Simulation summary

Q: What does r2SCAN+SOC give for a (100) slab of monoclinic NbPd (C2/m) (18.1 Å film)?
A: The calculated energy band gap is 0.00 eV.

Task: estimate the HSE03 result for a (001) slab of orthorhombic CaPdIn2 (Cmcm) (3.9 Å film).
Answer: calculated energy band gap 0.00 eV